Computed values

harmonic transition-state theory on optB88-vdW//rev-vdW-DF2 gives the reaction AlClF* → AlCl* + F* on Al-terminated D023-ZrAl3(110) (remark: the same calculation in rev-vdW-DF2 missed its lab check on barriers) a log10 of the forward rate constant in s⁻¹ (200 °C) of 7.5, a log10 of the forward rate constant in s⁻¹ (300 °C) of 8.5, a log10 of the forward rate constant in s⁻¹ (400 °C) of 9.2 and a log10 of the backward rate constant in s⁻¹ (300 °C, per site at unit coverages) of 10.9. RPBE//rev-vdW-DF2 predicts that bond scission in Mo(NH)(PF₃)₂* to give Mo(NH)(PF₃)* and PF₃* on a β-Mo₂N(001) slab terminated by Mo and N atoms (remark: this method puts whole depositions too far uphill) has a reaction energy (each species adsorbed separately) of 0.31 eV.